Calculated properties

| Crystal | Space group | Case | Functional | Crystallographic density Dx [g/cm^3] | E_coh per atom [eV per atom] |
|---|---|---|---|---|---|
| scandium tellurate | P-31c | spin-restricted | r²SCAN+rVV10 | 4.95 | 5.80 |